DFT results

Calculations on a surface N atom (bonded to 3 Al, and to C of the adsorbate; 0.1 Å above the adsorbate-free surface's top heavy atom; one of 2 alike) beside reacted dicobalt hexacarbonyl tert-butylacetylene (rearranged) on bare AlN(10-10) (coverage 0.59 per nm²) with r2SCAN+rVV10 (remark: other products may be lower) yield a minimum N–Al bond length of 1.96 Å, a largest bonded N–Al distance of 1.99 Å and a N(surface)-C(adsorbate) bond distance of 1.39 Å.